HISS gives a C dangling bond (backed by three Si) with added CH3 near the interface of SiO2 on the polar faces of 4H-SiC (0.9 Å into the 4H-SiC from interface 2, the C face, (000-1), of 4H-SiC against SiO2) (remark: one site in one model; the site was built around H, so may be tight; a lower structure may be missing; its depth differs with its charge; not checked against measurements) a passivation reaction energy (negative if exothermic) exchanging atoms with graphite and H2 molecules (Fermi level at mid-gap of 4H-SiC) of -1.38 eV and a reaction energy for defect + CH<sub>4</sub> → passivated defect + 1/2 H<sub>2</sub> (negative if exothermic), Fermi level at midgap of 4H-SiC of 0.07 eV.